Simulation summary

According to r2SCAN meta-GGA, Cu2ZnSiSSe3 (Cm) has a volume of 20.3 Å^3/atom. At the HSE06@PBE level, a (001)-oriented monoclinic HgKSe surface (C2/m, No. 12) (7.2 Å thick) shows an ionization energy of 3.71 eV. According to MACE-MPA-0 (machine-learned potential), a (110)-oriented cubic GaNiRhMn surface (F-43m, No. 216) (4.2 Å thick) has a surface energy γ of 1.44 J/m^2. At the DFT (PBEsol) level, tetragonal Cr₂VTa₅ (I4/mmm, No. 139) shows an average DOS within approximately ±0.4 eV of the Fermi level of 1.256 states/eV per atom, a Hill shear modulus of 44.88 GPa, an E_VRH of 125.9 GPa, a Γ-point frequency of the computational cell's topmost phonon branch of 258.3 cm^-1, an E_mix (ref. V₃Cr and Ta₃Cr, both P4/mmm) of 18.10 meV per atom and a ν_VRH of 0.403. According to DFT (PBEsol), tetragonal Ni₈MoV (P4/m, No. 83) has a v_L (polycrystal) of 6.388 km s⁻¹, a S-wave velocity of the polycrystalline material of 3.289 km s⁻¹ and an elastic-constant Debye temperature T_D of 493.6 K. At the DFT (PBEsol) level, a Zn dopant on an In site (next to 4 As) in orthorhombic Ga₃In₃As₅Sb (Pmm2, No. 25) (sublattice concentration 1/6) (remark: doubtful) shows a ΔE_sub of 0.34 eV. According to r²SCAN+D3(BJ), I substituting for S (site 2 of 5) in Hf4ZrS5Se5 (P3m1) (1 in 15) has a lattice parameter a of 3.704 Å, a unit-cell parameter c of 30.57 Å, an avg. dopant–NN distance (3 neighbors) of 3.003 Å and a relative change in mean atomic volume of 1.606 %. According to vdW-DF-cx, a Pb dopant on an In site (site 1 of 2) in orthorhombic In₃Ca₂ (Fdd2, No. 43) (sublattice concentration 1/18) (remark: doubtful: it includes the strain energy of another functional's geometry) has a ΔE_sub of -0.02 eV. At the DFT (PBEsol) level, tetragonal Co₂Fe₄SiGe (P-4m2, No. 115) shows an average DOS within approximately ±0.4 eV of the Fermi level of 0.614 states/eV per atom, a spin polarisation near the Fermi level of 4.59 %, a largest atomic spin magnetic moment of 2.677 μB and an E_mix (ref. Fe₂CoGe and Fe₂CoSi, both F-43m) of 2.237 meV per atom. According to r2SCAN meta-GGA, orthorhombic AuAg₇Hf (Imm2, No. 44) has a ρ of 11.74 g cm⁻³, a ⟨d_NN⟩ of 2.874 Å, a lattice parameter a of 4.075 Å, a cell length b of 8.922 Å, a unit-cell parameter c of 8.799 Å and an Au–neighbour distance averaged over the 12 closest atoms of 2.936 Å. According to r²SCAN+D4, monoclinic Ga₂HgS₂Se₂ (C2, No. 5) has a calculated widest gap in the density of states around E_F of 1.633 eV and a calculated highest occupied to lowest unoccupied eigenvalue gap of 1.633 eV. At the r2SCAN meta-GGA level, a Fe dopant on a Co site (next to 6 Co, 2 Ge and 3 Si) in trigonal Co₇Ge₃Si (P3m1, No. 156) (sublattice concentration 1/21) shows a lattice parameter a of 3.913 Å, a unit-cell parameter c of 10.00 Å, an avg. dopant–NN distance (11 neighbors) of 2.494 Å and a relative change in mean atomic volume of 0.371 %. At the HSE06 hybrid DFT level, a (110)-oriented tetragonal Nb₃Ta₅ surface (P4/mmm, No. 123) (11.6 Å thick) shows an E_vac − E_F of 4.81 eV. At the r2SCAN meta-GGA level, a (10-11)-oriented rhombohedral Y₂Se₃ surface (R-3c, No. 167) (8.8 Å thick) shows an ionization energy of 6.70 eV. At the HSE06 hybrid DFT level, a (10-10)-oriented hexagonal RuLaMg surface (P-62m, No. 189) (6.3 Å thick) shows an average DOS within approximately ±0.2 eV of the Fermi level of 0.588 states/eV per atom. According to r2SCAN meta-GGA, a neutral As antisite on the Sb site in tetragonal Al₄P₂AsSb (I-4, No. 82) (simulation box of 40 atoms) has an average outward relaxation of the first-neighbor shell around the defect of -0.143 Å and a largest displacement of a host atom of 0.143 Å. According to BEEF-vdW, a neutral Ar interstitial defect in trigonal InMgCa (P31m, No. 157) (27-atom cell, chemical potentials of the pure elements) (remark: doubtful: it includes the strain energy of another functional's geometry) has a formation enthalpy of 3.84 eV. According to HISS, trigonal Mn₂CdBr₆ (P-31m, No. 162) has a m_e* of 0.35 m₀. According to MACE-MPA-0 (machine-learned potential), orthorhombic NiCoAs (Pnma, No. 62) has a volume of 12.3 Å^3/atom. At the PBEsol+DMFT level, an In dopant on a Ti site in orthorhombic TiMnAgS₄ (Imma, No. 74) (sublattice concentration 1/4) shows a largest persistent d-electron local moment in the paramagnet of 3.190 μB and a maximum instantaneous local moment of a d shell of 3.427 μB. According to HSE12+SOC, rhombohedral Zn₃Mg₂S₄Te (R3m, No. 160) has a calculated bandgap energy of 1.12 eV. According to rVV10, an isolated sheet of monoclinic Pt₅Se₉Te (Cm, No. 8) (2-layer) has a cleavage energy E_cl of 0.57 J/m^2. At the SevenNet-l3i5 (machine-learned potential) level, a (001)-oriented cubic Sr₂NF surface (Fd-3m, No. 227) (10.6 Å thick) shows a surface energy γ of 0.41 J/m^2. According to r2SCAN meta-GGA, a (001)-oriented film of NiY₂Si₂ (approximately 9 Å thick, indexed in the ordered unit cell, with Lu on the outermost Y sites) has an average DOS within approximately ±0.2 eV of the Fermi level of 0.404 states/eV per atom.